Formula; Symmetry; Case; Theory; Static permittivity, as AMSET was given it; Polar phonon's effective energy [meV]
cubic mercury thioindate; Fd-3m, #227; -; phonons at Γ and the response to a field (r²SCAN+rVV10); 17.2; 26
tetragonal In2 P4 Sn1 Zn1; I-4, #82; temperature: 600, bands: hse06, carriers: holes, doping: 19; phonons at Γ and the response to a field (r²SCAN); 12.8; 41
monoclinic Mg1 Na2 O4 Si1; Pc, #7; -; phonons at Γ and the response to a field (r²SCAN); 5.2; 63
cubic indium digermanate; -; -; phonons at Γ and the response to a field (r²SCAN); 19.8; 59
Cd5Te4S; I-4; temperature: 600, bands: hse06, carriers: electrons, doping: 19; phonons at Γ and the response to a field (r²SCAN); 10.6; 23
monoclinic Al1 Rb6 Sb3; P21/m, #11; temperature: 300, carriers: electrons, doping: 19; phonons at Γ and the response to a field (r²SCAN+rVV10); 10.9; 12
trigonal tellurium; -; -; phonons at Γ and the response to a field (r²SCAN+rVV10); 43.4; 13
monoclinic beryllium diphosphide; C2/c, #15; -; phonons at Γ and the response to a field (r²SCAN+rVV10); 9.3; 71
CuCd2GaTe4; I-42m; -; phonons at Γ and the response to a field (r²SCAN+rVV10); 12.1; 20
orthorhombic Na2 O7 Te1 U1; Ama2, #40; -; phonons at Γ and the response to a field (r²SCAN); 12.8; 53
tetragonal Cs2 Mg1 Sn1 Te4; I-42m, #121; -; phonons at Γ and the response to a field (r²SCAN); 8.1; 15
orthorhombic Ge1 Se2 Sr1; Pmc21, #26; -; phonons at Γ and the response to a field (r²SCAN+rVV10); 22.4; 22
orthorhombic lithium selenogallate; -; -; phonons at Γ and the response to a field (r²SCAN); 7.9; 36
MgZn4Te5; I-4; temperature: 900, bands: hse06, carriers: electrons, doping: 19; phonons at Γ and the response to a field (r²SCAN+rVV10); 9.6; 27
Li5BiS4; Immm; -; phonons at Γ and the response to a field (r²SCAN); 32.7; 37
Cu2CdSiSe4; I-42m; temperature: 600, bands: hse06, carriers: electrons, doping: 19; phonons at Γ and the response to a field (r²SCAN+rVV10); 11.0; 22